Calculated properties

At the level of a collision-limit estimate on r²SCAN-D4//PBE0-D3(BJ), the gas-phase reaction ReMe(CO)5 → ReMe(CO)4 + CO (remark: not checked against measurements) shows a log10 of an upper bound on the high-pressure rate constant in s⁻¹ (200 °C) of -0.1, a log10 of an upper bound on the high-pressure rate constant in s⁻¹ (300 °C) of 3.1 and a log10 of an upper bound on the high-pressure rate constant in s⁻¹ (400 °C) of 5.4.

At the level of a collision-limit estimate on CCSD(T)//PBE0-D3(BJ), the gas-phase reaction Ge(OAc)2 → Ge(OAc) + OAc (remark: not checked against measurements; the program warned about an electronic state) shows a log10 of an upper bound on the high-pressure rate constant in s⁻¹ (200 °C) of -25.8, a log10 of an upper bound on the high-pressure rate constant in s⁻¹ (300 °C) of -17.9 and a log10 of an upper bound on the high-pressure rate constant in s⁻¹ (400 °C) of -12.4.

At the level of a collision-limit estimate on r²SCAN-D4//PBE0-D3(BJ), the gas-phase reaction WOF4(AsH3) → WOF4 + AsH3 (remark: not checked against measurements; at the collision or kT/h limit) shows a log10 of an upper bound on the high-pressure rate constant in s⁻¹ (200 °C) of 13.0.

According to a collision-limit estimate on PBE0-D3(BJ), the gas-phase reaction MoCl5(AsH3) → MoCl5 + AsH3 (remark: not checked against measurements) has a log10 of an upper bound on the high-pressure rate constant in s⁻¹ (200 °C) of 12.0 and a log10 of an upper bound on the high-pressure rate constant in s⁻¹ (300 °C) of 13.0.

According to a collision-limit estimate on CCSD(T)//PBE0-D3(BJ), the gas-phase reaction [Li(OtBu)]2 → 2 Li(OtBu) (remark: not checked against measurements) has a log10 of an upper bound on the high-pressure rate constant in s⁻¹ (200 °C) of -8.7, a log10 of an upper bound on the high-pressure rate constant in s⁻¹ (300 °C) of -4.0 and a log10 of an upper bound on the high-pressure rate constant in s⁻¹ (400 °C) of -0.7.

At the level of a collision-limit estimate on CCSD(T)//PBE0-D3(BJ), the gas-phase reaction V(iPr)Cl3 → VCl3 + iPr (remark: not checked against measurements; the program warned about an electronic state) shows a log10 of an upper bound on the high-pressure rate constant in s⁻¹ (200 °C) of -0.6, a log10 of an upper bound on the high-pressure rate constant in s⁻¹ (300 °C) of 2.9 and a log10 of an upper bound on the high-pressure rate constant in s⁻¹ (400 °C) of 5.3.

At the level of a collision-limit estimate on ωB97M-V//PBE0-D3(BJ), the gas-phase reaction Lu(OMe)3 → Lu(OMe)2 + OMe (remark: not checked against measurements) shows a log10 of an upper bound on the high-pressure rate constant in s⁻¹ (200 °C) of -30.4, a log10 of an upper bound on the high-pressure rate constant in s⁻¹ (300 °C) of -21.8 and a log10 of an upper bound on the high-pressure rate constant in s⁻¹ (400 °C) of -15.8.

According to a collision-limit estimate on PBE0-D3(BJ), the gas-phase reaction W(CO)5(PF3) → W(CO)5 + PF3 (remark: not checked against measurements) has a log10 of an upper bound on the high-pressure rate constant in s⁻¹ (200 °C) of -1.6, a log10 of an upper bound on the high-pressure rate constant in s⁻¹ (300 °C) of 1.9 and a log10 of an upper bound on the high-pressure rate constant in s⁻¹ (400 °C) of 4.5.

At the level of a collision-limit estimate on ωB97M-V//PBE0-D3(BJ), the gas-phase reaction LaCp2(NCO) → LaCp2 + NCO (remark: not checked against measurements) shows a log10 of an upper bound on the high-pressure rate constant in s⁻¹ (200 °C) of -39.0, a log10 of an upper bound on the high-pressure rate constant in s⁻¹ (300 °C) of -28.9 and a log10 of an upper bound on the high-pressure rate constant in s⁻¹ (400 °C) of -21.9.

At the level of a collision-limit estimate on PBE0-D3(BJ), the gas-phase reaction [GaMe2(OAc)]2 → 2 GaMe2(OAc) (remark: not checked against measurements) shows a log10 of an upper bound on the high-pressure rate constant in s⁻¹ (200 °C) of 10.6, a log10 of an upper bound on the high-pressure rate constant in s⁻¹ (300 °C) of 12.0 and a log10 of an upper bound on the high-pressure rate constant in s⁻¹ (400 °C) of 13.0.

At the level of a collision-limit estimate on ωB97M-V//PBE0-D3(BJ), the gas-phase reaction HfPh(OMe)3 → Hf(OMe)3 + Ph (remark: not checked against measurements) shows a log10 of an upper bound on the high-pressure rate constant in s⁻¹ (200 °C) of -21.1, a log10 of an upper bound on the high-pressure rate constant in s⁻¹ (300 °C) of -14.0 and a log10 of an upper bound on the high-pressure rate constant in s⁻¹ (400 °C) of -9.0.